Simulation summary

SnIrNb (F-43m); r2SCAN; vibrational free energy at 50 K 31 meV/atom; vibrational free energy at 100 K 27 meV/atom; vibrational free energy at 200 K 9 meV/atom; vibrational free energy at 298 K -20 meV/atom; vibrational free energy at 600 K -151 meV/atom; vibrational free energy at 1000 K -386 meV/atom
diindium tritelluride (Cc); r2SCAN+rVV10 and r2SCAN; elastic modulus c<sub>44</sub> 12.4 GPa; elastic modulus c<sub>55</sub> 10.0 GPa; elastic modulus c<sub>66</sub> 12.3 GPa; elastic modulus c<sub>15</sub> 0.4 GPa; elastic modulus c<sub>25</sub> 0.1 GPa; elastic modulus c<sub>35</sub> -0.4 GPa